Simulation summary

β-trisilicon tetranitride, complex of a N monovacancy and substitutional B on the Si site (VN–BSi), 3-fold Si-coordinated N site, mean distance 1.73 Å, total magnetic moment 0 μB for q = 0 and 1 μB for q = -1 by HISS (remark: one charge is never the lowest (negative U); such values missed their lab check) => vertical emission energy if radiative (electron capture at charge 0) 0.30 eV, vertical photoionization energy (electron release from charge -1) 2.14 eV, vertical emission energy if radiative (hole capture at charge -1) 4.49 eV, vertical photoionization energy (hole release from charge 0) 6.32 eV